Simulation summary

Hf₀.₅Zr₀.₅O₂:(Ga,V) in the polar Pca2₁ phase, on 9.38% and 9.38% of cation sites respectively, stress-free, one quasi-random Hf13Zr13Ga3V3O64 cell, uniform polarization reversal through the tetragonal structure by r²SCAN+rVV10 (remark: not checked against measurements; the tetragonal structure is distorted; the reversed state isn't stable) → kinetic barrier to reach the tetragonal polymorph 6.3 meV per formula unit